formula; space group; method; result
Al4CS4; Cmc21; DFT (LDA); enthalpy of formation -0.9 eV atom⁻¹
monoclinic Sn2Pt2S4TeSe3; Cm, no. 8; HSE12s; calculated band gap 1.1 eV